Ga<sub>5</sub>CoSc<sub>3</sub> in P-62m, hexagonal was studied in r2SCAN, where its mean Bader effective charge Q<sub>B</sub> of Sc equals 1.51 e, its mean Bader effective charge Q<sub>B</sub> of Co equals -0.93 e and its mean Bader effective charge Q<sub>B</sub> of Ga equals -0.72 e. Within r2SCAN, tetragonal NbO<sub>5</sub>P is found to have a mean Bader effective charge Q<sub>B</sub> of Nb of 2.94 e, a mean Bader effective charge Q<sub>B</sub> of P of 3.93 e and a mean Bader effective charge Q<sub>B</sub> of O of -1.37 e. W<sub>14</sub>VTi in Cmmm, orthorhombic was studied in r2SCAN, where its mean Bader effective charge Q<sub>B</sub> of Ti equals 1.26 e, its mean Bader effective charge Q<sub>B</sub> of V equals 0.84 e and its mean Bader effective charge Q<sub>B</sub> of W equals -0.15 e. MgSr<sub>2</sub>As<sub>2</sub> in Ibam, orthorhombic was studied in r2SCAN+rVV10, where its mean Bader effective charge Q<sub>B</sub> of Sr equals 1.42 e, its mean Bader effective charge Q<sub>B</sub> of Mg equals 1.56 e and its mean Bader effective charge Q<sub>B</sub> of As equals -2.20 e. Within r2SCAN, Au<sub>2</sub>Er<sub>7</sub>Te<sub>2</sub> in C2/m, monoclinic is found to have a mean Bader effective charge Q<sub>B</sub> of Er of 1.24 e, a mean Bader effective charge Q<sub>B</sub> of Au of -2.72 e and a mean Bader effective charge Q<sub>B</sub> of Te of -1.62 e. Rh<sub>2</sub>Co<sub>2</sub>YB<sub>4</sub> in P4<sub>2</sub>mc, tetragonal was studied in r2SCAN, where its mean Bader effective charge Q<sub>B</sub> of Y equals 1.81 e, its mean Bader effective charge Q<sub>B</sub> of Co equals 0.09 e, its mean Bader effective charge Q<sub>B</sub> of Rh equals -0.43 e and its mean Bader effective charge Q<sub>B</sub> of B equals -0.28 e. RaHfP<sub>2</sub>O<sub>8</sub> in C2/m, monoclinic was studied in r2SCAN, where its mean Bader effective charge Q<sub>B</sub> of Ra equals 1.75 e, its mean Bader effective charge Q<sub>B</sub> of Hf equals 2.84 e, its mean Bader effective charge Q<sub>B</sub> of P equals 3.90 e and its mean Bader effective charge Q<sub>B</sub> of O equals -1.55 e. Within r2SCAN+rVV10, C16H14O4S2 in P-1 is found to have a mean Bader effective charge Q<sub>B</sub> of C of 0.22 e, a mean Bader effective charge Q<sub>B</sub> of H of 0.07 e, a mean Bader effective charge Q<sub>B</sub> of O of -1.19 e and a mean Bader effective charge Q<sub>B</sub> of S of 0.09 e. Within r2SCAN+rVV10, Ga<sub>2</sub>Na<sub>2</sub>Te<sub>3</sub> in C2/m, monoclinic is found to have a mean Bader effective charge Q<sub>B</sub> of Na of 0.85 e, a mean Bader effective charge Q<sub>B</sub> of Ga of 0.53 e and a mean Bader effective charge Q<sub>B</sub> of Te of -0.92 e. Within r2SCAN, Cr<sub>3</sub>NdCs<sub>3</sub>O<sub>12</sub> in C2/c, monoclinic is found to have a mean Bader effective charge Q<sub>B</sub> of Cs of 0.91 e, a mean Bader effective charge Q<sub>B</sub> of Nd of 2.30 e, a mean Bader effective charge Q<sub>B</sub> of Cr of 2.17 e and a mean Bader effective charge Q<sub>B</sub> of O of -0.96 e. OsYRa<sub>2</sub>O<sub>6</sub> in Fm-3m, cubic was studied in r2SCAN, where its mean Bader effective charge Q<sub>B</sub> of Ra equals 1.61 e, its mean Bader effective charge Q<sub>B</sub> of Y equals 2.19 e, its mean Bader effective charge Q<sub>B</sub> of Os equals 2.32 e and its mean Bader effective charge Q<sub>B</sub> of O equals -1.29 e. Within r2SCAN, Pd<sub>3</sub>MnSr<sub>2</sub>As<sub>4</sub> in P-4m2, tetragonal is found to have a mean Bader effective charge Q<sub>B</sub> of Sr of 1.43 e, a mean Bader effective charge Q<sub>B</sub> of Mn of 0.80 e, a mean Bader effective charge Q<sub>B</sub> of Pd of -0.45 e and a mean Bader effective charge Q<sub>B</sub> of As of -0.57 e. BaWS4 in P21/c was studied in r2SCAN+rVV10, where its mean Bader effective charge Q<sub>B</sub> of Ba equals 1.55 e, its mean Bader effective charge Q<sub>B</sub> of W equals 1.85 e and its mean Bader effective charge Q<sub>B</sub> of S equals -0.85 e. 1T-TaS<sub>2</sub> in P-3m1, trigonal was studied in r2SCAN+rVV10, where its mean Bader effective charge Q<sub>B</sub> of Ta equals 1.96 e and its mean Bader effective charge Q<sub>B</sub> of S equals -0.98 e. FeMnV<sub>6</sub> in Pm-3, cubic was studied in r2SCAN, where its mean Bader effective charge Q<sub>B</sub> of V equals 0.41 e, its mean Bader effective charge Q<sub>B</sub> of Mn equals -1.10 e and its mean Bader effective charge Q<sub>B</sub> of Fe equals -1.38 e. SnPu<sub>3</sub>K<sub>3</sub>S<sub>8</sub> in R-3m, rhombohedral was studied in r2SCAN+rVV10, where its mean Bader effective charge Q<sub>B</sub> of K equals 0.82 e, its mean Bader effective charge Q<sub>B</sub> of Pu equals 1.85 e, its mean Bader effective charge Q<sub>B</sub> of Sn equals 1.55 e and its mean Bader effective charge Q<sub>B</sub> of S equals -1.19 e. Within r2SCAN, Al<sub>4</sub>Sr<sub>10</sub>Si<sub>6</sub>O in Immm, orthorhombic is found to have a mean Bader effective charge Q<sub>B</sub> of Sr of 1.36 e, a mean Bader effective charge Q<sub>B</sub> of Al of 0.53 e, a mean Bader effective charge Q<sub>B</sub> of Si of -2.36 e and a mean Bader effective charge Q<sub>B</sub> of O of -1.54 e. BaSrZnGa in R3m was studied in r2SCAN+rVV10, where its mean Bader effective charge Q<sub>B</sub> of Ba equals 0.87 e, its mean Bader effective charge Q<sub>B</sub> of Sr equals 0.90 e, its mean Bader effective charge Q<sub>B</sub> of Zn equals -0.63 e and its mean Bader effective charge Q<sub>B</sub> of Ga equals -1.13 e. Within r2SCAN, Ni<sub>2</sub>TiZr in P2<sub>1</sub>/m, monoclinic is found to have a mean Bader effective charge Q<sub>B</sub> of Zr of 1.47 e, a mean Bader effective charge Q<sub>B</sub> of Ti of 1.31 e and a mean Bader effective charge Q<sub>B</sub> of Ni of -1.39 e. Within r2SCAN+U+rVV10, FeO<sub>3</sub> in C2/m, monoclinic is found to have a mean Bader effective charge Q<sub>B</sub> of Fe of 1.90 e and a mean Bader effective charge Q<sub>B</sub> of O of -0.63 e. Co<sub>5</sub>Fe<sub>3</sub> in I4mm, tetragonal was studied in r2SCAN, where its mean Bader effective charge Q<sub>B</sub> of Fe equals 0.18 e and its mean Bader effective charge Q<sub>B</sub> of Co equals -0.11 e. CsRb3Zn2H8 in P-3m1 was studied in r2SCAN, where its mean Bader effective charge Q<sub>B</sub> of Cs equals 0.81 e, its mean Bader effective charge Q<sub>B</sub> of Rb equals 0.82 e, its mean Bader effective charge Q<sub>B</sub> of Zn equals 0.59 e and its mean Bader effective charge Q<sub>B</sub> of H equals -0.56 e. Sn<sub>2</sub>In<sub>2</sub>Sr<sub>3</sub> in C2/m, monoclinic was studied in r2SCAN, where its mean Bader effective charge Q<sub>B</sub> of Sr equals 1.36 e, its mean Bader effective charge Q<sub>B</sub> of In equals -0.75 e and its mean Bader effective charge Q<sub>B</sub> of Sn equals -1.29 e. Within r2SCAN, ZrO<sub>5</sub>S in C2/c, monoclinic is found to have a mean Bader effective charge Q<sub>B</sub> of Zr of 2.74 e, a mean Bader effective charge Q<sub>B</sub> of S of 4.15 e and a mean Bader effective charge Q<sub>B</sub> of O of -1.38 e. Be<sub>2</sub>MgCaH<sub>8</sub> in P-3, trigonal was studied in r2SCAN, where its mean Bader effective charge Q<sub>B</sub> of Ca equals 1.58 e, its mean Bader effective charge Q<sub>B</sub> of Mg equals 1.70 e, its mean Bader effective charge Q<sub>B</sub> of Be equals 1.62 e and its mean Bader effective charge Q<sub>B</sub> of H equals -0.82 e. Within r2SCAN+rVV10, Mg(HF)2(AsF6)2 in P-1 is found to have a mean Bader effective charge Q<sub>B</sub> of Mg of 1.81 e, a mean Bader effective charge Q<sub>B</sub> of As of 3.27 e, a mean Bader effective charge Q<sub>B</sub> of H of 0.77 e and a mean Bader effective charge Q<sub>B</sub> of F of -0.71 e. GaNi<sub>4</sub>Ca in Cmmm, orthorhombic was studied in r2SCAN, where its mean Bader effective charge Q<sub>B</sub> of Ca equals 1.35 e, its mean Bader effective charge Q<sub>B</sub> of Ni equals -0.36 e and its mean Bader effective charge Q<sub>B</sub> of Ga equals 0.07 e. CaRh2Zn4 in P42/mnm was studied in r2SCAN, where its mean Bader effective charge Q<sub>B</sub> of Ca equals 1.40 e, its mean Bader effective charge Q<sub>B</sub> of Rh equals -1.00 e and its mean Bader effective charge Q<sub>B</sub> of Zn equals 0.15 e. Within r2SCAN, SnZn<sub>3</sub>Pd<sub>4</sub>Sr<sub>2</sub> in P-4m2, tetragonal is found to have a mean Bader effective charge Q<sub>B</sub> of Sr of 1.42 e, a mean Bader effective charge Q<sub>B</sub> of Pd of -0.86 e, a mean Bader effective charge Q<sub>B</sub> of Zn of 0.12 e and a mean Bader effective charge Q<sub>B</sub> of Sn of 0.22 e. Within r2SCAN, Ni<sub>4</sub>Zr<sub>2</sub>HfP<sub>4</sub> in Pm, monoclinic is found to have a mean Bader effective charge Q<sub>B</sub> of Hf of 1.75 e, a mean Bader effective charge Q<sub>B</sub> of Zr of 1.64 e, a mean Bader effective charge Q<sub>B</sub> of Ni of -0.12 e and a mean Bader effective charge Q<sub>B</sub> of P of -1.13 e. AlIrY<sub>2</sub> in P2<sub>1</sub>/m, monoclinic was studied in r2SCAN, where its mean Bader effective charge Q<sub>B</sub> of Y equals 1.56 e, its mean Bader effective charge Q<sub>B</sub> of Ir equals -3.02 e and its mean Bader effective charge Q<sub>B</sub> of Al equals -0.10 e. Within r2SCAN, Al<sub>2</sub>IrTi<sub>8</sub> in Immm, orthorhombic is found to have a mean Bader effective charge Q<sub>B</sub> of Ti of 0.76 e, a mean Bader effective charge Q<sub>B</sub> of Ir of -3.07 e and a mean Bader effective charge Q<sub>B</sub> of Al of -1.50 e.